First-principles data

compound  space group  case  theory  remark  result
NiB (nickel monoboride)  I4$_{1}$/amd  (110) surface, 6.2 Å slab  r2SCAN  -  DOS within ~0.2 eV of E$_{F}$ 0.431 states/eV per atom
Zr$_{3}$Se$_{2}$  I4/mmm  (100) surface, 7.3 Å slab  TASK  -  DOS within ~0.2 eV of E$_{F}$ 0.950 states/eV per atom
ZnIn$_{8}$  -  film with its surfaces parallel to the (100) planes, roughly 10 Å in thickness, a {110} face of the cubic parent, outermost indium substituted with magnesium  PBEsol  -  DOS within ~0.2 eV of E$_{F}$ 0.375 states/eV per atom
BaAgSi  Immm  (100) surface, 8.9 Å slab  r2SCAN  doubtful  DOS within ~0.2 eV of E$_{F}$ 0.667 states/eV per atom
Pu2Ni2Sn  P4/mbm  (100) surface, 7.0 Å film  optPBE-vdW  not the ground state  DOS within ~0.2 eV of E$_{F}$ 2.849 states/eV per atom; spin polarization ratio near the Fermi energy 85.53 %; largest local spin magnetic moment μ$_{spin}$ 5.358 Bohr magnetons
Mg$_{3}$PdCu  Cmcm  -  HSE06  -  DOS within ~0.2 eV of E$_{F}$ 0.294 states/eV per atom
SrAu$_{2}$Ag$_{2}$  I4/mmm  (100) surface, 8.3 Å slab  vdW-DF3-opt2  doubtful  DOS within ~0.2 eV of E$_{F}$ 0.454 states/eV per atom
CrGe (chromium monogermanide)  P6/mmm  (10$\bar{1}$0) surface, 10.0 Å slab  LDA  -  DOS within ~0.2 eV of E$_{F}$ 0.777 states/eV per atom
LaTe$_{2}$S  Cmcm  nanosheet, layer count 1  r²SCAN+D3(BJ)  -  DOS within ~0.2 eV of E$_{F}$ 0.158 states/eV per atom
CaIrGaAl  R3m  (11$\bar{2}$0) surface, 17.1 Å slab  HSE06  -  DOS within ~0.2 eV of E$_{F}$ 0.413 states/eV per atom
HfCuSi$_{2}$  P4/nmm  (100) surface, 5.5 Å slab  r²SCAN-L  -  DOS within ~0.2 eV of E$_{F}$ 0.552 states/eV per atom
PuIr$_{2}$Si$_{2}$  P4/nmm  (100) surface, 6.1 Å slab  r2SCAN  not the ground state  DOS within ~0.2 eV of E$_{F}$ 0.741 states/eV per atom; spin polarization ratio near the Fermi energy 46.45 %; largest local spin magnetic moment μ$_{spin}$ 5.096 Bohr magnetons